Simulation summary

Formula & Case & Theory & Remark & Base-10 logarithm of the forward rate per unoccupied site in s⁻¹, from the gas at 1 Torr, 25 °C & Base-10 logarithm of the forward rate per unoccupied site in s⁻¹, from the gas at 1 Torr, 250 °C & Base-10 logarithm of the forward rate per unoccupied site in s⁻¹, from the gas at 1 Torr, 600 °C & Base-10 logarithm of the forward rate constant in s⁻¹ at 25 °C, with the adsorbed state as the initial state & Base-10 logarithm of the forward rate constant in s⁻¹ at 250 °C, with the adsorbed state as the initial state & Base-10 logarithm of the forward rate constant in s⁻¹ at 600 °C, with the adsorbed state as the initial state \\
\hline
SiO$_{2}$(101) (α-cristobalite) with a surface hydroxyl density of 4.9 nm⁻² in the form of single silanols & etch step (*O)3Si(OH) + HF(g) → (*O)2SiF(OH) + *OH (HF breaking the Si-O back bond, with a neighbouring group of the surface as the proton's relay), 1.63 nm^2 surface supercell & transition-state theory on ωB97M-V//r2SCAN+rVV10 with a CCSD(T) cluster correction & r2SCAN+rVV10 missed its lab check on barriers; a lower path may exist & -25.8 & -14.0 & -7.7 & -25.2 & -9.2 & -0.8 \\